Calculated properties

Calculations on K3 Se8 Sm3 Th1 (space group R-3m) with r2SCAN+rVV10 yield an E_f of -2.0 eV/atom.
Calculations on Hf5 Mg1 (space group P-62m) with r²SCAN yield a N(E_F) with SOC of 0.67 per eV per atom and an E_coh (SOC) of 5.23 eV/atom.